Simulation summary

Calculations on a Ru atom (bonded to 1 F at 2.42 Å and 9 Ru at 2.57 to 2.77 Å; bonded to the added F; in the electrode's outer plane) at F on O's site (2.4 Å into the amorphous SiO2 from the electrode's outer plane) in a stack of a-SiO2 between two Ru(0001) contacts (1.1 extra O/nm²) with LAK ΔSCF on r2SCAN geometries (remark: atoms' shifts narrowly missed their lab check; one small model of the interface) yield a ΔBE (Ru 3d, same atom, with defect minus without) of -0.32 eV.
With r2SCAN ΔSCF, we obtain for the ruthenium interstitial (Ru_i) in monoclinic HfO2 (charge 0, atom: Ru with 4 O at 2.08 to 2.11 Å and 3 Hf at 2.46 to 2.84 Å, part of the defect) (remark: such values missed their lab check, which had only other elements) a ΔEB(Ru 3d) relative to Ru_Hf (q = -2) of -0.87 eV, a Ru 3d BE shift due to initial-state effects, relative to the Ru-on-Hf defect at q = -2 of -0.25 eV and a final-state screening term in ΔEB(Ru 3d) relative to Ru_Hf(q = -2) of -0.62 eV.